DFT results

| Compound | Space group | System | Method | Remark | Surface energy γ [J m⁻²] | observed |
|---|---|---|---|---|---|---|
| AlB2-type yttrium disilicide | - | (10-11) facet, film 10.4 angstroms in thickness | PET-MAD-S 1.6 (machine-learned potential) | - | 0.67 | - |
| AuFeSb₄ | P2₁/c, #14 | (001) facet, film 12.9 angstroms in thickness | PBEsol | - | 0.61 | - |
| SrBiAs | Cmcm | (001) surface, 8.7 Å film | r²SCAN | doubtful: the cells may differ in a second way, such as a distortion that only some of them made, so their differences needn't come from the stated change | 0.31 | - |
| CsBr₂ | I4/mmm, #139 | (110) facet, film 3.4 angstroms in thickness | HSE06 | - | 0.08 | - |
| AuAlS2 | P2/c | (010) surface, 10.6 Å film | PET-MAD-S 1.6 (machine-learned potential) | - | 0.23 | - |
| columbium | P6₃/mmc, #194 | (10-10) facet, film 14.1 angstroms in thickness | PBEsol | - | 2.34 | Nb (Im-3m): mean surface energy = 2.1 J/m² (high temperature, printed temperature unit doubtful) |
| NbTa₂ | I4/mmm, #139 | (100) facet, film 9.8 angstroms in thickness | r2SCAN+SOC | doubtful: it includes the strain energy of another functional's geometry | 2.60 | - |
| MgV4S8 | F-43m | (001) surface, 4.9 Å film | PET-OMat-S+D3(BJ) (machine-learned potential) | - | 0.58 | - |
| ordered LaIn₀.₅Ga₀.₅ | P4/mmm, #123 | (110) facet, film 10.7 angstroms in thickness | PBEsol+D3(BJ) | doubtful: it includes the strain energy of another functional's geometry | 1.28 | - |
| lead monoselenide | P6₃/mmc, #194 | (10-10) facet, film 14.6 angstroms in thickness | HSE06 | doubtful: it includes the strain energy of another functional's geometry | 0.25 | - |
| Hg₂La | P6/mmm, #191 | (11-20) facet, film 5.0 angstroms in thickness | rev-vdW-DF2 | doubtful: it includes the strain energy of another functional's geometry | 0.89 | - |
| CdPb₄S₃Se₂ | R3m, #160 | (11-20) facet, film 6.2 angstroms in thickness | r²SCAN | doubtful: the cell's symmetry or starting geometry may have kept it from a lower structure | 0.47 | - |
| CoZr₃Ge₂ | Pnma, #62 | (001) facet, film 5.2 angstroms in thickness | HSE12 | doubtful: it includes the strain energy of another functional's geometry | 1.86 | - |
| Al₅PdY₃ | P-62m, #189 | (10-10) facet, film 18.1 angstroms in thickness | r2SCAN+SOC | - | 1.50 | - |
| AlTa₄Si | I422, #97 | (100) facet, film 12.4 angstroms in thickness | r²SCAN | - | 3.10 | - |
| Al₅Ni₄Ru | P4/mmm, #123 | (101) facet, film 11.4 angstroms in thickness | MACE-MPA-0 (machine-learned potential) | - | 2.41 | - |